DFT results

At the HSE06 level, Se substituted for the threefold-coordinated N of a dangling bond backed by three Ga, near the interface of SiO2 with the polar faces of GaN (depth 1.1 Å in the GaN, N-polar (000-1) face against SiO2, interface 2) (remark: one site in one model; not checked against measurements) shows a passivation reaction energy (negative if exothermic) exchanging atoms with trigonal Se and N2 molecules (Fermi level at mid-gap of GaN) of -0.72 eV.